Be5Zr (P6/mmm) | DFT-HSE06 | mean density of states in a window of roughly ±0.2 eV centred on EF 0.214 states/eV per atom
Al2LiPt (Fm-3m) | DFT-r2SCAN | mean density of states in a window of roughly ±0.2 eV centred on EF 0.231 states/eV per atom | avg. Fermi velocity vF 10.40 10⁵ m/s | direction-averaged Drude plasma frequency 7.159 eV | direction-averaged ρλ 10.69 10⁻¹⁶ Ω m²
CuNiPb2 (P-3m1), keeping the NiCuSb2 lattice | MS2 | mean density of states in a window of roughly ±0.2 eV centred on EF 0.429 states/eV per atom | avg. Fermi velocity vF 8.483 10⁵ m/s
Au2Sc3Zn (P4/mmm) | DFT (LDA) | mean density of states in a window of roughly ±0.2 eV centred on EF 0.823 states/eV per atom
Co2MnTa2V (C2/m) | DFT-r2SCAN (remark: doubtful) | mean density of states in a window of roughly ±0.2 eV centred on EF 0.880 states/eV per atom | spin polarisation near the Fermi level -1.38 % | largest on-site spin moment 2.312 μB
AsMoP2Ta2 (Amm2) | DFT-HSE06 | mean density of states in a window of roughly ±0.2 eV centred on EF 0.382 states/eV per atom
Ta2MoN3 (R32), +2% uniaxial strain along [0001] | rev-vdW-DF2 | mean density of states in a window of roughly ±0.2 eV centred on EF 0.405 states/eV per atom | elastic strain energy 8.628 meV atom⁻¹ | uniaxial stress (+ tensile, − compressive) 13.25 GPa
CoGaRe2 (F-43m) | MS2 | mean density of states in a window of roughly ±0.2 eV centred on EF 0.330 states/eV per atom | avg. Fermi velocity vF 3.602 10⁵ m/s | spin polarisation near the Fermi level 41.96 % | largest on-site spin moment 1.580 μB
CuAl2-type CuIn2 (I4/mcm), applied [001]–[100] shear of +1.5% | DFT-HSE06 | mean density of states in a window of roughly ±0.2 eV centred on EF 0.274 states/eV per atom | elastic strain energy 0.714 meV atom⁻¹ | shear stress 0.544 GPa
Al2LaSiZn (I4mm) | DFT (LDA) | mean density of states in a window of roughly ±0.2 eV centred on EF 0.496 states/eV per atom
BGa3NSb3 (Amm2) | DFT (LDA) | mean density of states in a window of roughly ±0.2 eV centred on EF 0.200 states/eV per atom
Ca2N3Sc (Immm) | MS1 (remark: doubtful: a missing or small moment may come from starting with too little spin, or none) | mean density of states in a window of roughly ±0.2 eV centred on EF 0.980 states/eV per atom
GaTaZr (P4/nmm) | TM | mean density of states in a window of roughly ±0.2 eV centred on EF 0.792 states/eV per atom
Ga2Pd2ScZn (P-3m1), keeping the ScPd2AgGa2 lattice | DFT-r2SCAN | mean density of states in a window of roughly ±0.2 eV centred on EF 0.487 states/eV per atom
BCo (I4_1/amd) | TM | mean density of states in a window of roughly ±0.2 eV centred on EF 0.665 states/eV per atom
N4Ti4Zr (I4/m), -4.5% equibiaxial strain in (001) | r2SCAN-L (remark: doubtful: the average over energy may be far from the value at the Fermi level itself, and can even change the other way) | mean density of states in a window of roughly ±0.2 eV centred on EF 0.444 states/eV per atom
Zr2PtPd (Cmmm) | r2SCAN+rVV10 | mean density of states in a window of roughly ±0.2 eV centred on EF 1.001 states/eV per atom | avg. Fermi velocity vF 4.520 10⁵ m/s
AsTe2Y3 (P-3m1) | DFT-r2SCAN | mean density of states in a window of roughly ±0.2 eV centred on EF 0.445 states/eV per atom
AgAl4LaMg (P4/mmm) | HSE12s | mean density of states in a window of roughly ±0.2 eV centred on EF 0.371 states/eV per atom | shear modulus (VRH average) 43.57 GPa | Hill Young's modulus EH 106.6 GPa | elastic tensor component C11 132.6 GPa | elastic tensor component C12 11.64 GPa | elastic tensor component C13 36.57 GPa
FeTi5 (P4/mmm) | DFT-PBEsol | mean density of states in a window of roughly ±0.2 eV centred on EF 1.197 states/eV per atom | shear modulus (VRH average) 52.82 GPa | Hill Young's modulus EH 140.0 GPa | elastic tensor component C11 247.6 GPa | elastic tensor component C12 72.92 GPa | elastic tensor component C13 101.0 GPa
ordered In0.25Ga0.75P0.25Sb0.75 (Amm2), keeping the InGa3PAs3 lattice | DFT (LDA) | mean density of states in a window of roughly ±0.2 eV centred on EF 0.057 states/eV per atom
CHfV2 (Cmmm) | DFT-PBEsol | mean density of states in a window of roughly ±0.2 eV centred on EF 0.775 states/eV per atom | avg. Fermi velocity vF 2.627 10⁵ m/s | direction-averaged Drude plasma frequency 3.851 eV | direction-averaged ρλ 11.66 10⁻¹⁶ Ω m²
NbMoAg2Al4 (P-4m2) | DFT-HSE06 | mean density of states in a window of roughly ±0.2 eV centred on EF 0.391 states/eV per atom
Ga2Al2N3As (P3m1), +3% biaxial strain in the (0001) plane, other dimensions held | optB88-vdW | mean density of states in a window of roughly ±0.2 eV centred on EF 0.087 states/eV per atom